First-principles data

[r²SCAN+rVV10] trigonal La3 S1 Te2 (No. 164): shear modulus of elasticity = 30.7 GPa, Young modulus = 80.0 GPa, Poisson's ratio (μ) = 0.30, D_calc = 6.34 g/cm³, bulk modulus of elasticity = 67.4 GPa, universal anisotropic index = 3.8
[r2SCAN meta-GGA] CaAu11In (C2/m): CIELAB lightness = 86, a* coordinate in CIELAB color space = 0.00, colour coordinate b* = 15, chroma C* = 15
[r²SCAN+rVV10] Sr4PtAsO (I4mm): d_NN(Sr–O) = 2.42 Å, d_NN(Sr–Pt) = 3.00 Å, d_NN(Sr–As) = 3.06 Å
[r2SCAN meta-GGA] orthorhombic Cu1 Mn1 Se4 Sn1 (No. 74): shear modulus of elasticity = 25.2 GPa, Young modulus = 67.1 GPa, Poisson's ratio (μ) = 0.33, D_calc = 5.83 g/cm³, bulk modulus of elasticity = 67.1 GPa, universal anisotropic index = 1.3
[r²SCAN+U] rhombohedral Ni1 O2 Rh1 (No. 166): E_form = -0.89 eV/atom
[r2SCAN meta-GGA] orthorhombic La4 Ni1 Sn8 (No. 25): d_NN(Ni–Sn) = 2.52 Å, smallest tin–tin separation d_min = 2.91 Å, d_NN(La–Sn) = 3.31 Å
[r2SCAN meta-GGA] SrTa4O11 (P6322): electron eff. mass (ab plane) = 9.9 m_e, m_e* along c = 1.2 m_e
[r2SCAN meta-GGA] orthorhombic Cu1 Ni1 Rh1 Sc1 (No. 47): mean Bader atomic volume of scandium = 9.4 Å^3, mean Bader atomic volume of nickel = 13.7 Å^3, mean Bader atomic volume of rhodium = 18.0 Å^3, mean Bader atomic volume of copper = 13.1 Å^3
[r2SCAN meta-GGA] hexagonal Pt1 Y1 Zn1 (No. 189): Fermi-level DOS projected onto Y 4d orbitals (per eV per Y atom) = 1.17, Fermi-level DOS projected onto Pt 5d orbitals (per eV per Pt atom) = 0.20, Fermi-level DOS projected onto Zn 3d orbitals (per eV per Zn atom) = 0.009
[r²SCAN+rVV10] tetragonal Cu1 Ga4 In1 Te8 (No. 111): theoretical minimum vertical gap between the valence and conduction bands = 0.63 eV, theoretical electronic band gap E_g with SOC included = 0.41 eV
[r2SCAN meta-GGA] BaCaPd2Ga2 (P-3m1): bandwidth of hyperbolic dispersion = 0.12 eV, absorptive part ε_2 of the interband dielectric function averaged from 800 to 2500 nm = 27
[r2SCAN meta-GGA] tetragonal Ba1 In2 Pd1 Sn1 (No. 107): maximum ρλ over the transport axes = 19.9 ×10⁻¹⁶ Ω m²
[r2SCAN meta-GGA] monoclinic As1 Fe1 P1 (No. 14): mean Bader atomic volume of iron = 10.1 Å^3, mean Bader atomic volume of arsenic = 16.1 Å^3, mean Bader atomic volume of phosphorus = 15.2 Å^3
[r2SCAN meta-GGA] orthorhombic Ag1 Ga4 (No. 74): number of 4d electrons per silver atom in filled states = 9.7, occupied Ag 4d band center relative to the Fermi level = -5.49 eV, number of 4s electrons per gallium atom in filled states = 1.2, occupied Ga 4s band center relative to the Fermi level = -5.75 eV, number of 4p electrons per gallium atom in filled states = 2.0, occupied Ga 4p band center relative to the Fermi level = -4.21 eV
[r2SCAN meta-GGA] Pt12In3Al (P4/mmm): number of 3p electrons per aluminum atom in filled states = 2.1, occupied Al 3p band center relative to the Fermi level = -5.01 eV
[r2SCAN meta-GGA] orthorhombic H4 Li1 Na1 Zn1 (No. 63): d_NN(Zn–H) = 1.62 Å, d_NN(Li–H) = 1.93 Å, d_NN(Na–H) = 2.27 Å
[r2SCAN meta-GGA] orthorhombic Ni1 Ta1 Ti1 (No. 69): absorption cross section per unit volume of a small sphere in water from 400 to 700 nm = 13 μm²/μm³, absorption cross section per unit volume of a small sphere in water from 700 to 1350 nm = 3.7 μm²/μm³
[r²SCAN+rVV10] monoclinic Fr5 H6 Rb1 (No. 12): EFG tensor eigenvalue V_zz for Rb = 0.44 ×10²¹ V/m², (V_xx − V_yy)/V_zz at the Rb site = 0.59, absolute value of the nuclear quadrupole coupling constant of rubidium = 1.42 MHz, highest Rb NQR frequency = 0.750 MHz
[r2SCAN meta-GGA] monoclinic Al19 Co6 (No. 12): maximum ρλ over the transport axes = 45.2 ×10⁻¹⁶ Ω m²
[r2SCAN meta-GGA] orthorhombic Al1 Ir2 Y2 (No. 71): electronic DOS at the Fermi energy = 0.46 per eV per atom
[r²SCAN+rVV10] C12H11CdCl2N5O3 (P-1): dE_g/dP = -102 meV/GPa, theoretical dE_g/d ln V = 1.56 eV, theoretical direct band gap deformation potential ∂E_g,dir/∂ln V = 1.67 eV, bulk modulus of elasticity = 15.3 GPa
[r2SCAN meta-GGA] tetragonal Ba2 Ge2 O1 S6 Zn1 (No. 113): number of 4p electrons per germanium atom in filled states = 1.6, Ge 4p-band center vs. VBM (occupied states) = -4.65 eV, number of 2p electrons per oxygen atom in filled states = 5.0, O 2p-band center vs. VBM (occupied states) = -3.56 eV, number of 3p electrons per sulfur atom in filled states = 4.9, S 3p-band center vs. VBM (occupied states) = -1.46 eV
[r²SCAN+rVV10] SnIrS4 (C2/m): Fermi-level DOS projected onto Sn 5s orbitals (per eV per Sn atom) = 0.014, Fermi-level DOS projected onto Sn 5p orbitals (per eV per Sn atom) = 0.080, Fermi-level DOS projected onto Ir 5d orbitals (per eV per Ir atom) = 1.52, Fermi-level DOS projected onto S 3p orbitals (per eV per S atom) = 0.76
[r2SCAN meta-GGA] Ca5Cu2Ag (I4/mcm): bulk modulus B_0 = 33 GPa